DFT results

[r2SCAN] Y6NiRh in Pmc21: E_form = -0.36 eV atom⁻¹
[r2SCAN] Zr2Fe2Ge2C in C2/m: E_form = -0.53 eV atom⁻¹
[r2SCAN] Sr5Ga4 in C2/m: E_form = -0.41 eV atom⁻¹
[r2SCAN+rVV10] Tl3SmAc2Se6 in C2/m: E_form = -1.62 eV atom⁻¹